* KMgAs [P4/nmm, no. 129]: r2SCAN mass per unit volume 2.87 g/cc, signed distance to the hull of all other phases (positive above) -123 meV atom⁻¹
* TmNi4In [F-43m, no. 216]: r2SCAN enthalpy of formation -0.40 eV atom⁻¹
* Ba2ThHfO6 [I4/m, no. 87]: r2SCAN volume per atom 16.4 Å³/atom
* La2AsH3 [P-3m1, no. 164]: r2SCAN enthalpy of formation -1.09 eV atom⁻¹
* BiMg4AlTe4 [R3m, no. 160]: HSE06 calculated direct band gap 1.22 eV
* BaSnBi2 [P4/mmm, no. 123]: r2SCAN enthalpy of formation -0.46 eV atom⁻¹
* Li3BO3 [R3m, no. 160]: r2SCAN enthalpy of formation -2.35 eV atom⁻¹
* Fe2OCl4 [P21/m, no. 11]: r2SCAN largest atomic magnetic moment 3.77 μB, spontaneous magnetization 0.00 T, ferromagnetic stabilization energy relative to the lowest competing magnetic order -62 meV per magnetic atom
* K2BaOsO6 [Pc, no. 7]: PBE magnetization M 0.00 μB/atom
* UPtGe [P63/mmc]: r2SCAN enthalpy of formation -0.85 eV atom⁻¹
* Pt2Au2S3 [I41/amd, no. 141]: HSE06 calculated direct band gap 2.13 eV
* LiSr(O2)3 [R-3, no. 148]: PBE enthalpy of formation -0.97 eV atom⁻¹
* Fe3VO6 [C2, no. 5]: r2SCAN+U mass per unit volume 4.78 g/cc, signed distance to the hull of all other phases (positive above) 42 meV atom⁻¹
* Cs2In3 [I4/mmm]: r2SCAN mass per unit volume 4.98 g/cc, signed distance to the hull of all other phases (positive above) -16 meV atom⁻¹, atomization energy per atom 2.02 eV atom⁻¹, density of states at the Fermi level 0.03 per eV per atom
* NbSBr [R3m]: r2SCAN magnetization M 0.00 μB/atom
* PmRu2P2 [I4/mmm]: r2SCAN (remark: 4f moments left out) magnetization M 0.00 μB/atom